Crystal & System & Theory & Remark & Result \\
\hline
Ni(CO)$_4$ on the Ni-terminated (100) surface of δ-Ni$_2$Si (axes b < a < c) bearing 3.8 CO species per nm² & 1.05 nm² cell & rev-vdW-DF2 & the layer rearranges into a higher form than its reference, and a lower one may exist; it may split as it lands & shortest bond from adsorbate Ni to surface Ni 2.52 Å; smallest bond length between C of the adsorbate and Ni of the surface 1.83 Å; d$_{max}$(Ni-C) within the adsorbate 2.04 Å; d$_{max}$(C-O) within the adsorbate 1.17 Å \\
Ni(Me-amd)2 adsorbed on Al/Ni-terminated NiAl(110) precovered with 11.0 H per nm² & 1.64 nm² cell, Me-amd: N,N'-dimethylacetamidinate & rev-vdW-DF2 & - & shortest bond from adsorbate Ni to surface Ni 2.51 Å; smallest bond length between Ni of the adsorbate and Al of the surface 2.53 Å; smallest bond length between N of the adsorbate and Al of the surface 1.99 Å; d$_{max}$(Ni-N) within the adsorbate 1.95 Å; d$_{max}$(C-N) within the adsorbate 1.48 Å; internal C-C bond length of the adsorbate 1.51 Å \\